First-principles data

- A-type lanthana, vacancy-N pair (VLa–NO), charge +2, at a 4-fold site of O, C1 symmetry, local vibrational mode: the 2nd highest of 3, mainly a stretch of O-N: r2SCAN (remark: its lab check passed, but had no case like this) isotope shift of the harmonic wavenumber (¹⁵N in place of ¹⁴N at the defect's N) -25.1 cm-1, isotope shift of the harmonic wavenumber (¹⁸O in place of ¹⁶O at an O 1.27 Å from the defect's N) -21.7 cm-1
- zinc-blende GaP in F-43m, Te on P's site next to interstitial H, charge 0, C3v symmetry, local vibrational mode: the 2nd highest of 2, a bend or wag of H across its bond to Ga, 2-fold degenerate: r2SCAN (remark: the cell may be too small) isotope shift of the harmonic wavenumber (D in place of the defect's H) -228.6 cm-1, harmonic H/D wavenumber ratio (D in place of the defect's H) 1.391